Computed values

| compound | space group | method | result |
|---|---|---|---|
| AcIrGaSn<sub>2</sub> | P4/nmm | BEEF-vdW | density 9.62 g/cm³; states at Fermi level 0.44 per eV per atom |
| NbMoO<sub>5</sub>Cl | P2<sub>1</sub>/m | HSE | calculated band gap 2.90 eV |